At the HSE06 hybrid DFT level, Ta4GaTe3SeS4 (#160) shows a formation enthalpy of -0.87 eV atom⁻¹.
According to r2SCAN meta-GGA, Sn2SiGe2 (C2/m) has a formation enthalpy of 0.32 eV atom⁻¹.
According to r2SCAN meta-GGA, Y6Ga6Se2S (#12) has a formation enthalpy of -1.37 eV atom⁻¹.
At the PET-OMAD-S (machine-learned potential) level, LaRhGa (P63/mmc) (remark: doubtful: it relaxed to a cell whose proportions differ from the given one's by over 8%) shows a formation enthalpy of -0.75 eV atom⁻¹.